At the HSE06 hybrid DFT level, HgS (10-10) (#186) (11.0 Å thick layer) shows a conduction band minimum below the vacuum level of 4.89 eV.